Computed values

- atomic H adsorbed on Si(100)-(2×1), with one F on each dimer atom, coverage 0.85 per nm²: HSE06-D3//r2SCAN+rVV10 (remark: not checked against measurements; a bond of the surface opens) adsorption energy, negative when adsorption is favourable -1.37 eV, adsorption energy with respect to 1/2 H2(g) 0.89 eV
- HfCl4 adsorbed on amorphous SiO2 with 4.1 F per nm², coverage 0.69 per nm², intact: ωB97M-V//r2SCAN+rVV10 (remark: not checked against measurements; one small patch, and a learned potential made the glass; the surface is metastable, as it has a lower form) adsorption energy, negative when adsorption is favourable -0.67 eV
- H2 adsorbed on Ru(0001) precovered with 1.3 dmpd per nm², 1.59 nm² cell, dmpd: 2,4-dimethylpentadienyl: optB88-vdW//rev-vdW-DF2 (remark: the same calculation in rev-vdW-DF2 missed its lab check on clean surfaces) surface binding energy of the adsorbate, E_b (negative if bound) -0.47 eV
- MoCl3 adsorbed on the Mo(111) surface: optB88-vdW//rev-vdW-DF2 (remark: the same calculation in rev-vdW-DF2 missed its lab check; some starts fell apart, so it may be short-lived) surface binding energy of the adsorbate, E_b (negative if bound) -7.07 eV, E_f [reference phases: Mo(s), HCl(g), H2(g)] -6.28 eV
- acetic acid adsorbed on amorphous Al2O3 with 7.2 OH per nm², coverage 0.90 per nm², intact: ωB97M-V//r2SCAN+rVV10 (remark: not checked against measurements; one small patch, and a learned potential made the glass; the surface is metastable, as it has a lower form) adsorption energy, negative when adsorption is favourable -1.34 eV
- adsorption system of CO on hydroxylated HfO2(-111) (monoclinic phase), 2.3 terminal and 2.3 bridging OH nm^-2, coverage 0.76 per nm², intact: HSE06-D3//r2SCAN+rVV10 (remark: not checked against measurements) adsorption energy, negative when adsorption is favourable -0.59 eV
- HCOOH on bare tetragonal rutile TiO2(110), coverage 0.87 per nm², intact: r2SCAN+rVV10 (remark: depends on the slab's thickness; at best metastable, as a reacted form is lower in r2SCAN+rVV10) adsorption energy, negative when adsorption is favourable -1.46 eV